DFT results

Task: estimate the PBEsol ΔSCF on HSE06 geometries result for a Si atom (bonded to 3 N at 1.79 to 2.07 Å; 3.5 Å from the defect's centre; 6.2 Å into the amorphous Si3N4 from the other interface) at an N vacancy (charge -3; 4.6 Å into the amorphous Si3N4 from the interface) in a stack of SiO2 film on Si3N4 (remark: atoms' shifts narrowly missed their lab check; one small model of the interface; atoms move off their sites; the frozen core made Si's shifts 12% too large in test molecules).
Answer: Si 2p binding energy shift arising from final-state effects, relative to the average line inside the amorphous Si3N4 in the absence of the defect -0.20 eV